Simulation summary

| Formula | Symmetry | Case | Theory | Remark | Result |
|---|---|---|---|---|---|
| the Si-terminated fluorite CoSi2(111) / 3.3 C atoms per nm² / Si-terminated fluorite CoSi2(111) junction | - | listed from the bottom up, close-packed rows parallel, the two leads aligned | r2SCAN + Landauer transport | this method missed its lab check on sharp joins of pure metals; an idealized interface; a lower structure may exist | specific resistance (resistance × area) 1.17 fΩ m²; mean electron reflection probability 49.2 %; area-normalised Landauer conductance, G/A 0.4208 ×10¹⁵ S/m² |
| amorphous oxide with a metal composition of In:Ga:Zn = 1:3:6 | - | O atom (bonded to 1 In and 2 Zn at 1.87 to 2.11 Å), melt-quench model no. 2, without defects | HSE06 on r2SCAN geometries | such values missed their lab check; a learned potential made the glass | ¹⁷O QCC (C_Q) 4.01 MHz |
| gaseous PF2Br⁺ | - | doublet, cation of: bromodifluorophosphine | ωB97X-D3(BJ) | - | Hirshfeld charge on P 0.67 e; Hirshfeld charge q(F) per atom 0.00 e; Hirshfeld charge on Br 0.33 e; Hirshfeld N_α − N_β for the P atom 0.58; Hirshfeld spin density on each fluorine atom 0.08; Hirshfeld N_α − N_β for the Br atom 0.25 |
| bare RuAl(110) surface | - | In atom (in CH3In; bonded to C, and to 2 Ru and 2 Al of the surface) of reacted InMe3 (split into CH3In (on Al and Ru) and 2 × CH3 (on Al and Ru)), surface concentration Γ = 1.00 nm⁻² | r2SCAN on r2SCAN+rVV10 geometries | other products may be lower | ground-state partial charge on In from Bader analysis 0.60 e; net Bader charge of the core-ionized indium atom, core-hole charge included 0.54 e; Bader electrons gained by the adsorbate upon core-hole creation (overestimates the charge transfer) 1.05 |
| O dangling bond (backed by one Si) with Cl in place of the O near the interface of SiO2 on the polar faces of 4H-SiC | - | depth 3.3 Å from interface 1 into amorphous SiO2, 4H-SiC Si face (0001) | HISS | one site in one model; shallow levels aren't counted | charge state of lowest formation energy for E_F from E_v to E_c of 4H-SiC 0.00 e |
| P solute at the fcc Ir Σ5 (001) twist boundary | - | 1.35 solutes per nm² of boundary | DFT-PBEsol | the same calculation in r2SCAN missed its lab check | solute segregation energy from its most stable site in bulk Ir to the most favourable segregation site (negative for exothermic segregation) -1.50 eV |
| gaseous GaMe2(NEt2)⁻ | - | doublet, anion of: (diethylamido)dimethylgallium | ωB97X-D3(BJ) | the ion is at best metastable | Hirshfeld charge on Ga 0.09 e; stockholder (Hirshfeld) charge on each methyl ligand -0.33 e; total Hirshfeld charge of the N(C2H5)2 fragment -0.44 e; Hirshfeld N_α − N_β for the Ga atom 0.68; Hirshfeld spin population per CH3 ligand 0.1; diethylamido ligand spin population (Hirshfeld) 0.12 |
| normal Zn-O bond near the amorphous SiO2/amorphous InGaZnO4 interface (model 2) | - | 0.1 Å into the amorphous SiO2 from interface 1, total charge 0, reaction: Zn-O + H2 → Zn-H + H-O | r2SCAN + harmonic transition-state theory | one path at one site in one model; may include a change elsewhere in the stack; only H's modes are counted; no tunnelling; not checked against measurements | H/D KIE for the forward step at 125 °C 2.2; H/D KIE for the forward step at 400 °C 2.1; hydrogen-to-deuterium isotope effect on the backward reaction rate at 125 °C 3.7; hydrogen-to-deuterium isotope effect on the backward reaction rate at 400 °C 2.4 |
| loss of a C atom from CCCC* to the Al/Ir-terminated IrAl(110) surface, leaving CCC* + C* | - | - | rev-vdW-DF2 | this method missed its lab check | activation energy (E_a) relative to the adsorbed reactant state 2.41 eV |
| aqueous species Ca(NH2OH)(H2O)7²⁺ | - | square antiprismatic, singlet, ligand bound by 1 O on N, protonated at amine N; ligand, in any protonation state: hydroxylamine | B3LYP-D4/C-PCM with no outer waters | - | bond length from Ca to the ligand's O on N 2.425 Å; shortest calcium–water bond length 2.442 angstrom; maximum Ca–O(water) bond length 2.587 angstrom |
| HCOOH* → COOH* + H* on Rh(111) precovered with 6.0 Cl/nm² | - | lateral cell area: 1.01 nm² | harmonic transition-state theory on r2SCAN+rVV10//rev-vdW-DF2 | the same calculation in rev-vdW-DF2 missed its lab check on clean surfaces' barriers; the slab's lower magnetic state isn't used | decadic logarithm of the forward rate coefficient in s⁻¹ at 200 °C 7.6; decadic logarithm of the forward rate coefficient in s⁻¹ at 300 °C 8.4; decadic logarithm of the forward rate coefficient in s⁻¹ at 400 °C 8.9; log₁₀(k_−1/s⁻¹), reverse step, per site with θ = 1 for each reacting adsorbate, T = 300 °C 5.1 |
| InGaZnO4 (amorphous, low density, 5.24 g/cm³) | - | interstitial H (charge 0; as H on metal; nearest metals Zn at 1.8 Å, In at 2.7 Å, In at 3.0 Å, Zn at 3.4 Å and Zn at 3.5 Å) | HSE06 on r2SCAN geometries | not checked against measurements; a learned potential made the glass; this form is never the stable one in HSE06 | rms width of the whole ESR spectrum from In, Ga and H hyperfine coupling 22.2 mT; square root of the second central moment of the full EPR spectrum due to In, Ga and H hyperfine interactions without the nucleus contributing most 8.5 mT; spin-density participation ratio normalised to a cell of about 170 atoms 0.024 |
| gas-phase dissociative electron attachment e⁻ + InMe2(SH) → InMe(SH)⁻ + CH3 | - | - | ωB97M-V//ωB97X-D3(BJ) | not checked against measurements | thermochemical threshold at 0 K 0.81 eV |
| clean Ru(0001) surface | - | C atom (in C10H9Ru; bonded to H, 2 C and Ru; one of 7 alike) of the adsorbed product of the step RuCp2 → C10H9Ru* + H* (RuCp2 dissociates at a C-H bond of a ring), surface concentration Γ = 0.99 nm⁻² | r2SCAN on r2SCAN+rVV10 geometries | the product may have lower forms; the hole is probably overscreened in this small cell; a charge-transfer final state, so the main line may lie higher | net Bader charge of the core-ionized carbon atom, core-hole charge included -1.23 e; Bader electrons gained by the adsorbate upon core-hole creation (overestimates the charge transfer) 0.60 |
| CH3N(CH2)CH3 on Co(0001) | - | - | optB88-vdW//rev-vdW-DF2 | the same calculation in rev-vdW-DF2 missed its lab check | formation energy relative to CH4(g), NH3(g) and H2(g) 2.05 eV |
| diamond (111) slab with every top-layer C capped by a single H | - | cell's unreacted C-H bonds (15, held in place) around the step C-H* + HfCl4 → C-HfCl3* + HCl, A_cell = 0.9 nm² | PBEsol Born charges | not checked against measurements; rough, from few k-points | total stretching-mode intensity I_IR before the reaction step (surface-normal field) 192 km/mol |
| gas-phase dissociative ionization e⁻ + HfCp(OH)3 → HfCp(OH)2 + OH⁺ + 2 e⁻ | - | - | r2SCAN-D4//ωB97X-D3(BJ) | not checked against measurements | thermochemical threshold at 0 K 18.23 eV |
| alpha-quartz O2Si | - | oxygen–silicon divacancy, total magnetization (μB): 1 for q = -1, 0 for q = -2 | DFT-HSE06 | it has rearranged away from the named sites; the carrier changes its orbital on the way; such barriers missed their lab check, and real ones can be far lower | height of the crossing point above the initial-state minimum in the configuration coordinate diagram, electron capture at q = -1 1.05 eV; Marcus-theory energy barrier to electron capture, initial charge -1 1.07 eV; ΔE_b for h⁺ capture (Marcus), initial charge state -2 1.25 eV |
| amorphous oxide with a metal composition of In:Ga:Zn = 2:1:2 | - | In atom (bonded to 6 O at 2.07 to 2.56 Å), melt-quench model no. 1, without defects | LAK on r2SCAN geometries | such values missed their lab check, which had only other elements; a learned potential made the glass | indium-115 quadrupolar coupling C_Q -224 MHz |
| amorphous solid W80C20 | - | formed by rapid cooling of the melt | r2SCAN on PBEsol geometries | a learned potential made the glass | density of states at the Fermi energy N(E_F) 0.52 states/(eV atom) |
| Mo monomer on Cu(100) with a quarter of the first-layer atoms replaced by Pb | - | - | r2SCAN+rVV10 | functionals disagree on its spin; the added element's arrangement is assumed | shortest adatom–Cu bond length at the saddle point of the hop with the lowest activation energy 2.48 angstrom; height above the topmost atom of the clean surface at the saddle point of the lowest-barrier hop 1.40 angstrom; net atomic charge from Bader analysis at the saddle of the easiest hop 0.34 e; abs(μ_spin) on the adatom (Hirshfeld, easiest-hop saddle) 4.15 μ_B |
| Si at the coincidence interface of Rh(111) with two sheets of graphene | - | one solute atom per 0.81 nm², matched at 13:16 surface cells, rotated by 13.9°, graphene strained by -1.6% and -1.6% | rev-vdW-DF2 | not checked against measurements; an idealized interface, with no sites tried inside the graphene | minimum segregation energy over all sites, relative to a substitutional site in bulk Rh (negative if bound) -0.56 eV |
| amorphous In-Ga-Zn oxide (In:Ga:Zn = 2:1:1) | - | O atom (bonded to 2 In and 1 Ga; to 1 In, 1 Ga and 1 Zn without the defect; 2.17 Å from the defect) at an O vacancy holding one H (charge -1; as H on metal; the missing O was bonded to 3 In and 1 Ga; nearest metals In at 1.8 Å, In at 2.4 Å, Ga at 2.6 Å, In at 3.5 Å and In at 3.6 Å) | LAK on r2SCAN geometries | such values missed their lab check; a learned potential made the glass; it may ionize in a larger cell; metals trap two of the electrons, and in HSE06 such forms are almost never as stable as charge +1; includes a lasting rearrangement of the glass | ¹⁷O QCC (C_Q) 4.90 MHz |
| hexagonal AsGa | P63mc, #186 | 1/3[-1-123](11-22) slip, interlayer distance across the slip plane: 1.28 Å | HSE06 on r2SCAN geometries | not checked against measurements | unstable stacking energy, atoms relaxed only perpendicular to the fault plane 1850 mJ/m² |
| gas-phase reaction TiCp(NMe2)3 + H2O → TiCp(NMe2)2(OH) + HNMe2 | - | - | PBE0-D3(BJ) | not checked against measurements; the barrier from the reactants' complex may be much higher | Δ‡H (one step, 298 K, from separated reactants) 21.9 kJ/mol; activation entropy ΔS‡ at 298 K and 1 bar, elementary step, referenced to the isolated reactants -180 J/(mol K) |
| solid Sn(PMe3)2Cl4 | - | molecular crystal, space group P21/c, 2 formula units per primitive cell | rev-vdW-DF2 | - | mean Sn-Cl bond length 2.512 angstrom; mean Sn-P bond length 2.593 angstrom; intermolecular d_min(Cl···H) 2.70 angstrom; intermolecular d_min(C···H) 2.78 angstrom; nearest H–H distance between neighbouring molecules 2.39 angstrom |
| hexagonal B4Rh5 | P63/mmc, #194 | - | r2SCAN+rVV10//rev-vdW-DF2 | not checked against measurements; has imaginary modes | Gibbs formation energy at 200 °C, harmonic phonons -0.441 eV per atom; Gibbs formation energy at 300 °C, harmonic phonons -0.446 eV per atom; Gibbs formation energy at 400 °C, harmonic phonons -0.451 eV per atom |
| isolated neutral Be–Os atom pair | - | lowest-energy spin-unrestricted solution found | scalar-relativistic LDA | unlike r2SCAN's | net number of unpaired spins at a separation of 1 Å 0.00 |
| polar orthorhombic Hf0.5Zr0.5O2 (space group Pca2_1) with 3.12% of the cations replaced by Al and 1.56% of the anions replaced by F | - | stress-free, single Zr16Hf15AlO63F special quasirandom structure, collective polarization reversal through the Pbcm intermediate with oxygen crossing the cation planes | HSE06 on r2SCAN+rVV10 geometries | not checked against measurements | energy barrier to polarisation reversal, ΔE_b 174.0 meV per formula unit |
| vacuum-separated HfO2 (111) slab containing 5 cation planes and constructed from the non-centrosymmetric orthorhombic structure (space group Pca2_1) | - | polar axis along c, in-plane lattice parameters relaxed, areas refer to the as-cut cell, clean surfaces | LDA on r2SCAN+rVV10 geometries | not checked against measurements; includes the effect of the field from its faces' net charge | surface excess energy per unit area relative to the parent crystal, averaged over both sides 1.592 J/m^2; total energy relative to the bulk m-phase (P21/c) 494.8 meV per cation |
| amorphous Ga2O3 | - | Ga atom (neighbours O at 1.87, 1.89, 1.91, 1.95 and 1.96 Å; nearest metal Ga at 2.89 Å; 2.53 Å from the defect) at interstitial H (charge 0; as unbonded H; nearest metals Ga at 2.4 Å, Ga at 2.4 Å, Ga at 2.5 Å, Ga at 2.7 Å and Ga at 3.0 Å) | LAK on r2SCAN geometries | a learned potential made the glass; this form is never the stable one in HSE06 | integrated s spin density within the atom's PAW sphere -0.002 electrons; p-electron spin moment of the atom within its PAW sphere -0.003 electrons; spin-up minus spin-down d occupation in the atom's PAW sphere 0.000 electrons |
| amorphous oxide with a metal composition of In:Ga:Zn = 2:2:1 | - | O atom (bonded to 2 In and 1 Zn at 2.06 to 2.13 Å), melt-quench model no. 3, without defects | HSE06 on r2SCAN geometries | such values missed their lab check; a learned potential made the glass | ¹⁷O QCC (C_Q) 6.35 MHz |